| Formula | Symmetry | Case | Method | Remark | WF [eV] | lab value |
|---|---|---|---|---|---|---|
| Zr2Ni7 | C2/m | (001) surface, 6.0 Å film | GGA-PBEsol | - | 4.98 | - |
| Ca₃WN₃(0001) slab | P6₃/m | 5.0 Å thick | LDA | - | 2.02 | - |
| YbAgBi | P63mc | (10-10) surface, 8.3 Å film | GGA-PBEsol | - | 4.18 | - |
| ZrAg₄(110) slab | I4/m | 4.6 Å thick | HSE | - | 4.25 | - |
| AuGa(110) slab | Pnma | 7.8 Å thick | LDA | - | 4.60 | - |
| In₃Al₂P₅(010) slab | C2/m | 5.6 Å thick | HSE | doubtful: this k-mesh is coarse for a metal | 4.66 | - |
| Nb4V2C3 | P31m | (10-10) surface, 18.2 Å film | r²SCAN+rVV10 | - | 3.50 | - |
| Ti₄MoCo₃(110) slab | P4/mmm | 10.7 Å thick | vdW-DF-C09 | - | 3.94 | - |
| LaIrNi2 | R3m | (11-20) surface, 4.2 Å film | r²SCAN | - | 4.03 | - |
| NbW2 | P-3m1 | (10-10) surface, 7.8 Å film | LDA | - | 4.22 | - |
| V₄Cr₂Mn₃(112̄0) slab | P3̄m1 | 8.0 Å thick | HSEsol | - | 4.86 | - |
| V | Fd-3m | (001) surface, 6.3 Å film | TM | - | 3.53 | V (bcc, Im-3m): work function = 4.3 eV (photoelectric emission) |